DFT results

Q: What does DFT-PBEsol give for an ultrathin sheet of Sn₃GeSSe₇ (-1% biaxial strain in its plane)?
A: The hole effective mass mh* harmonically averaged over directions is 0.339 m_e, the strain energy per atom is 2.465 meV atom⁻¹ and the average in-plane stress (tensile positive) is -0.917 N/m.

Q: What does AM05 give for Cd₂SSe (P4̄m2)?
A: The vt (polycrystal) is 1.779 km s⁻¹ and the Debye temperature ΘD from the average sound velocity is 200.8 K.